{"formula": "In5GaP4Bi2", "sg": "P3m1", "xc": "PET-MAD-S 1.6 (machine-learned potential)", "elastic tensor component C44 [GPa]": 22.16, "Poisson's ratio (Voigt–Reuss–Hill average)": 0.309, "polycrystalline P-wave velocity [km/s]": 3.804, "transverse wave speed cT in a polycrystalline solid [km/s]": 2.000, "θD from elastic constants [K]": 218.1}
{"formula": "Al5 Ti3", "sg": "Fmm2, No. 42", "xc": "PBEsol", "remark": "without LO-TO splitting", "highest optical phonon frequency at Γ [cm-1]": 318}
{"formula": "Al2 Ni1 Sc1", "sg": "Cmcm, No. 63", "xc": "N12", "E_form [eV per atom]": -0.69}
{"formula": "Au1 Cl1 Cs3 I2 K1", "sg": "Pm, No. 6", "xc": "PBEsol", "remark": "without LO-TO splitting", "highest optical phonon frequency at Γ [cm-1]": 114}
{"formula": "Al2PSb", "sg": "Pmn21", "xc": "r2SCAN", "cell volume per atom [Å³/atom]": 24.6}
{"formula": "Ge2 Rh1", "sg": "Fm-3m, No. 225", "xc": "HSE06", "calculated bandgap [eV]": 0.00}
{"formula": "scandium monotelluride", "sg": "P6_3/mmc, No. 194", "xc": "WC", "density of states N(E) averaged over approximately EF ± 0.2 eV [states/eV per atom]": 0.557}
{"formula": "fluorite-type SrCl2", "sg": "Fm-3m", "case": "-2.4% uniaxial strain along [110]", "xc": "MACE-MPA-0+D3(BJ) (machine-learned potential)", "remark": "without LO-TO splitting", "highest optical phonon frequency at Γ [cm-1]": 186}
{"formula": "H1 Lu1 O1", "sg": "R-3m, No. 166", "xc": "MS0", "effective mass of electrons [m0]": 0.73}
{"formula": "Au1 Cu2 S4 Sb1", "sg": "I-42m, No. 121", "case": "+2% uniaxial strain along [001]", "xc": "r2SCAN", "avg. transverse strain εT [%]": -0.812}
{"formula": "RbKH2", "sg": "R3m", "xc": "AFQMC", "atomization energy per atom [eV per atom]": 1.818}
{"formula": "Ta2VMoGa2", "sg": "P-4m2", "xc": "r2SCAN", "cell volume per atom [Å³/atom]": 15.7}
{"formula": "Ca1 S2 Se2 Zn3", "sg": "Amm2, No. 38", "xc": "r2SCAN", "remark": "without LO-TO splitting", "highest optical phonon frequency at Γ [cm-1]": 332}
{"formula": "Pt2 Sc1 Si2", "sg": "C2/m, No. 12", "xc": "r2SCAN", "mass per unit volume [g/cm^3]": 9.895, "mean nearest-neighbor separation [Å]": 2.483, "cell length a [Å]": 5.420, "length of lattice vector b [Å]": 6.662, "cell length c [Å]": 5.166, "conventional unit-cell parameter β [deg]": 117.9}
{"formula": "N4 Te1 Zn3", "sg": "I-42m, No. 121", "xc": "r2SCAN+D3(BJ)+SOC", "calculated direct gap Eg,dir [eV]": 0.746}
{"formula": "Ga4AlSb5", "sg": "R3m", "measured": "Al0.2Ga0.8Sb (alloy, F-43m): band gap = 0.94 eV (300 K, cast ingot, p-type 8.6e17 to 2.8e18 cm-3, optical)", "xc": "HSE06", "calculated direct gap Eg,dir [eV]": 0.865}